Computed values

At the r2SCAN+rVV10 level, Mg(0001) on top of LaGa2(0001) shows an interface separation energy of 1.74 J/m^2, a shortest nearest-neighbour distance across the interface of 2.75 Å and a contact potential V_c of -0.486 eV.